Simulation summary

[transition-state theory on r2SCAN+rVV10] OH-terminated amorphous SiO₂ (4.1 OH/nm²), reaction O-H* + O-ZnCl* → (O)2Zn* + HCl (later ligand exchange; following O-H* + ZnCl2 → O-ZnCl* + HCl; the grafted Zn is bonded to one O and one OH of the surface), 1.45 nm² supercell (remark: this method missed its lab check on barriers; a lower path may exist; may be largely strain; one patch of a glass that a learned potential made; the products lie above the transition state; the saddle may be that of another motion): log10 of the rate constant in s⁻¹ at 100 °C = -6.6, log10 of the rate constant in s⁻¹ at 200 °C = -2.3, log10 of the rate constant in s⁻¹ at 300 °C = 0.4, log10 of the rate constant in s⁻¹ at 400 °C = 2.4